Calculated properties

## Al<sub>4</sub>AsP<sub>3</sub> (R3m), selenium substitutional on phosphorus (site 2 of 3), 1 out of 12
PBE+D4 results
remark: doubtful: it includes the strain energy of another functional's geometry
ΔE<sub>sub</sub>: 0.67 eV

## Al<sub>4</sub>IrRh (I4/mmm), lithium substitutional on rhodium, 1 out of 4
PBE+rVV10L results
remark: doubtful: it includes the strain energy of another functional's geometry
ΔE<sub>sub</sub>: 2.29 eV

## Al<sub>5</sub>Mo (C2/c), lead substitutional on aluminum (next to 10 Al and 2 Mo), 1 out of 30
r²SCAN+SOC results
remark: doubtful: it includes the strain energy of another functional's geometry
ΔE<sub>sub</sub>: 2.67 eV

## O<sub>3</sub>SeZr<sub>2</sub> (Pmm2), niobium substitutional on zirconium (next to 6 O), 1 out of 8
PBE results
ΔE<sub>sub</sub>: 2.23 eV

## Li2Si (R-3m), Cd substituting for Li (11-fold site), 1 in 16
PW91 results
remark: doubtful: it includes the strain energy of another functional's geometry
ΔE<sub>sub</sub>: 0.36 eV

## FeSi-type RhSi, antimony substitutional on silicon, 1 out of 16
PBE results
remark: doubtful
ΔE<sub>sub</sub>: 1.85 eV

## marcasite-type RuSb<sub>2</sub> (Pnnm), platinum substitutional on ruthenium, 1 out of 8
PET-OMat-S+D3(BJ) (machine-learned potential) results
ΔE<sub>sub</sub>: -0.36 eV

## Ge<sub>2</sub>Sn (P3m1), aluminum substitutional on germanium (next to 4 Sn), 1 out of 16
LDA+SOC results
remark: doubtful: it includes the strain energy of another functional's geometry
ΔE<sub>sub</sub>: 0.44 eV

## In3AlPAs3 (P3m1), Cd substituting for In (site 3 of 3), 1 in 12
PET-MAD-S 1.6 (machine-learned potential) results
ΔE<sub>sub</sub>: 0.69 eV

## Al<sub>6</sub>TiW (P4/mmm), niobium substitutional on titanium, 1 out of 4
PBEsol results
remark: doubtful: it includes the strain energy of another functional's geometry
ΔE<sub>sub</sub>: -0.02 eV

## GeSi3 (P3m1), P substituting for Ge, under -1.5% of biaxial strain in the (0001) plane, 1 in 9
PBE results
ΔE<sub>sub</sub>: 0.18 eV

## Si5C (C2/m), As substituting for Si (site 1 of 5), 1 in 20
PET-OMAD-S (machine-learned potential) results
ΔE<sub>sub</sub>: 0.28 eV

## AlGa<sub>2</sub>N<sub>4</sub>Sc (P-42m), silicon substitutional on aluminum, 1 out of 4
PW91 results
remark: doubtful: it includes the strain energy of another functional's geometry
ΔE<sub>sub</sub>: 1.82 eV

## AgCuGa<sub>2</sub>Se<sub>4</sub> (I-4), lead substitutional on copper, 1 out of 4
r2SCAN results
ΔE<sub>sub</sub>: 1.53 eV

## hexagonal Si<sub>2</sub>W, niobium substitutional on tungsten, 1 out of 9
PBEsol results
ΔE<sub>sub</sub>: -0.98 eV

## Cd<sub>2</sub>HgS<sub>2</sub>Te (P3m1), chlorine substitutional on sulfur (next to 3 Cd and 1 Hg), 1 out of 8
PBE+D3(BJ) results
remark: doubtful: it includes the strain energy of another functional's geometry
ΔE<sub>sub</sub>: 0.27 eV

## rock-salt AlAs, selenium substitutional on arsenic, 1 out of 27
r2SCAN results
remark: doubtful
ΔE<sub>sub</sub>: -0.93 eV

## Al<sub>2</sub>BaO<sub>8</sub>Si<sub>2</sub> (P-3), germanium substitutional on silicon, 1 out of 6
SevenNet-l3i5+D3(BJ) (machine-learned potential) results
ΔE<sub>sub</sub>: 3.67 eV

## MgSSeZn (Pmm2), bromine substitutional on selenium, 1 out of 8
RPBE results
remark: doubtful: it includes the strain energy of another functional's geometry
ΔE<sub>sub</sub>: 1.31 eV

## O<sub>9</sub>Pb<sub>3</sub>Ti<sub>2</sub>Zr (Cmm2), tantalum substitutional on titanium, 1 out of 4
MACE-MPA-0 (machine-learned potential) results
ΔE<sub>sub</sub>: 0.49 eV

## HfN<sub>2</sub>Zr (P-1), phosphorus substitutional on nitrogen (next to 4 Hf and 2 Zr), 1 out of 16
PET-OMat-S (machine-learned potential) results
ΔE<sub>sub</sub>: 3.08 eV

## Janus SSeSn, arsenic substitutional on sulfur, 1 out of 9
r²SCAN+D3(BJ) results
remark: doubtful: it includes the strain energy of another functional's geometry
ΔE<sub>sub</sub>: 2.00 eV

## NiRuSi<sub>4</sub> (P4/mmm), manganese substitutional on ruthenium, 1 out of 4
PBE results
ΔE<sub>sub</sub>: 0.59 eV

## GaVC2 (R3m), Ge substituting for V, 1 in 7
PET-OMat-S (machine-learned potential) results
ΔE<sub>sub</sub>: 1.23 eV

## β-N<sub>4</sub>Si<sub>3</sub> (P6<sub>3</sub>/m), indium substitutional on silicon, 1 out of 12
PBE results
ΔE<sub>sub</sub>: 5.75 eV

## C<sub>3</sub>GeSi<sub>4</sub> (P-43m), boron substitutional on silicon, 1 out of 32
PBE results
ΔE<sub>sub</sub>: 1.45 eV

## CaS (R-3m), phosphorus substitutional on sulfur, +1.2% (111) epitaxial strain, dopant fraction 1/16
PET-OMat-S (machine-learned potential) results
ΔE<sub>sub</sub>: 2.91 eV

## Cu<sub>2</sub>MgSn (P6<sub>3</sub>/mmc), bismuth substitutional on tin, 1 out of 6
MACE-MPA-0 (machine-learned potential) results
ΔE<sub>sub</sub>: 0.76 eV

## CSi<sub>3</sub> (Pm), indium substitutional on silicon (site 9 of 9), 1 out of 18
r2SCAN results
remark: doubtful: it includes the strain energy of another functional's geometry
ΔE<sub>sub</sub>: 0.24 eV

## S<sub>2</sub>ScTl (P6<sub>3</sub>/mmc), calcium substitutional on thallium, 1 out of 8
PET-OMAD-S (machine-learned potential) results
ΔE<sub>sub</sub>: -2.55 eV

## AgLaPb<sub>5</sub> (P4/mmm), hafnium substitutional on lanthanum, 1 out of 4
PBEsol results
ΔE<sub>sub</sub>: 2.93 eV

## half-Heusler ScNiSb (F-43m), Ir substituting for Ni, 1 in 8
PBE results
ΔE<sub>sub</sub>: 0.20 eV